Calculated properties

[r2SCAN meta-GGA] trigonal Ga2ZnPt2 (02-21) (No. 164): surface energy = 1.18 J/m²